Q: What does DFT (PBEsol) give for VNb$_{4}$Ta$_{3}$N$_{8}$ (Cm, no. 8)?
A: The average DOS within approximately ±0.4 eV of the Fermi level is 0.125 states/eV per atom.

Task: estimate the r2SCAN meta-GGA result for TiNbN2 (C2/m).
Answer: average DOS within approximately ±0.4 eV of the Fermi level 0.405 states/eV per atom

Task: estimate the DFT (PBEsol) result for V5B2Si (I4/mcm) (-2% uniaxial strain along [001]).
Answer: average DOS within approximately ±0.4 eV of the Fermi level 0.479 states/eV per atom, E(ε) − E(0) 5.593 meV per atom and uniaxial stress (+ tensile, − compressive) -8.106 GPa

Task: estimate the r2SCAN meta-GGA result for Al$_{6}$Ni$_{2}$PtRh$_{3}$ (P4mm, no. 99) (ε$_{biax}$ = -2.25% in the (001) plane).
Answer: average DOS within approximately ±0.4 eV of the Fermi level 0.346 states/eV per atom, E(ε) − E(0) 5.217 meV per atom and ⟨σ$_{∥}$⟩ (tension positive) -3.145 GPa